Simulation summary

With LAK on r2SCAN geometries, we obtain for Br-doped β-Ga2O3 (C2/m, 5.56% of O sites substituted, 3.2×10²¹ cm⁻³) (periodic array of neutral dopants, site beside 3 Ga (1 of them tetrahedral), at the undoped r2SCAN lattice, no spin-orbit coupling) (remark: not checked against measurements; forms that distort the whole host were lower) a Fermi energy E_F above the conduction-band minimum (CBM) of 1.729 eV. With TASK on r2SCAN geometries, we obtain for arsenic-doped 4H-SiC (P6_3mc) containing 1.3×10²¹ cm⁻³ of substitutional As_Si (2.78% of that sublattice) (neutral dopant in a periodic supercell, quasi-cubic site with 4 C neighbors, undoped r2SCAN lattice parameters, 3m site symmetry, without SOC) (remark: not checked against measurements; another form is close in energy, and other methods may prefer it) a Fermi energy E_F above the conduction-band minimum (CBM) of 0.393 eV.